DFT results

We ran vdW-DF3-opt1 on HfTiTe$_6$ (space group Pm, no. 6) and found that its near-Fermi-level density of states (DOS, window half-width ≈ 0.4 eV) is 0.374 states/eV per atom and its energy relative to the composition-weighted average of HfTe$_3$ and TiTe$_3$ in their P21/m forms is 5.199 meV atom⁻¹.

When Mo3ZrSe8 (space group P-3m1) (on the lattice of Hf3ZrSe8) is calculated with r²SCAN, the near-Fermi-level density of states (DOS, window half-width ≈ 0.4 eV) is 0.502 states/eV per atom, the near-E$_F$ spin polarization is 90.71 % and the largest on-site spin moment is 1.937 Bohr magnetons.

When NiSn2 (space group I4/mcm) is calculated with HSE06, the near-Fermi-level density of states (DOS, window half-width ≈ 0.4 eV) is 0.336 states/eV per atom and the frequency of the highest optical mode at Γ in the computed cell is 182.1 cm-1.

We ran WC on Mg$_2$CoAl$_3$ (space group P6$_3$/mmc, no. 194) and found that its near-Fermi-level density of states (DOS, window half-width ≈ 0.4 eV) is 0.503 states/eV per atom.

We ran r²SCAN-L on ZrScAu$_2$ (space group P4mm, no. 99) and found that its near-Fermi-level density of states (DOS, window half-width ≈ 0.4 eV) is 0.889 states/eV per atom.

When La$_3$Y$_3$MgIn$_2$Al$_3$ (space group Imm2, no. 44) is calculated with r²SCAN, the near-Fermi-level density of states (DOS, window half-width ≈ 0.4 eV) is 0.515 states/eV per atom, the frequency of the highest optical mode at Γ in the computed cell is 224.5 cm-1 and the energy relative to the composition-weighted average of LaYInAl and LaYMgAl in their F$\bar{4}$3m forms is -5.397 meV atom⁻¹.

We ran SG4 on LaCuGa$_3$ (space group Fmm2, no. 42) and found that its near-Fermi-level density of states (DOS, window half-width ≈ 0.4 eV) is 0.316 states/eV per atom.

We ran BEEF-vdW on Ti$_8$Ni$_2$AgPd (space group I4/mmm, no. 139) and found that its near-Fermi-level density of states (DOS, window half-width ≈ 0.4 eV) is 0.828 states/eV per atom.

We ran HISS on TaZrC$_2$ (space group P$\bar{6}$, no. 174) and found that its near-Fermi-level density of states (DOS, window half-width ≈ 0.4 eV) is 0.286 states/eV per atom.

When Hf$_2$V$_4$CN$_5$ (space group P3m1, no. 156) (in the Hf$_2$Ti$_4$CN$_5$ lattice) is calculated with r²SCAN, the near-Fermi-level density of states (DOS, window half-width ≈ 0.4 eV) is 0.660 states/eV per atom.

We ran N12 on Au (space group I4/mmm, no. 139) and found that its near-Fermi-level density of states (DOS, window half-width ≈ 0.4 eV) is 0.277 states/eV per atom, its unscreened plasma energy averaged over polarisation directions is 9.092 eV and its orientation-averaged ρλ product is 8.431 10⁻¹⁶ Ω m². In experiments on Au (Fm-3m), the plasma energy is 9.01 eV (unscreened Drude value).

We ran GGA-PBEsol on MgY$_2$ScN (space group P4/mmm, no. 123) and found that its near-Fermi-level density of states (DOS, window half-width ≈ 0.4 eV) is 0.739 states/eV per atom.